First-principles data

Formula; Case; Functional; Remark; Mean nearest-neighbor distance of Zr [Å]; Shortest nearest-neighbor distance of Zr [Å]; Longest nearest-neighbor distance of Zr [Å]; Displacement of Zr from the lattice site [Å]; Mean nearest-neighbor distance of the replaced atom in the undoped host [Å]; Mean linear lattice strain if the cell were freed [%]
Zn2SnO4 (P4122), with 6.25% of Zn replaced by Zr (1.5 × 10^21 cm^-3); periodic array of neutral dopants, site beside 6 O, at the undoped r2SCAN lattice, site symmetry 2; r2SCAN; "not checked against measurements; another form is close in energy, and other methods may prefer it"; 2.107; 2.025; 2.201; 0.09; 2.123; 0.928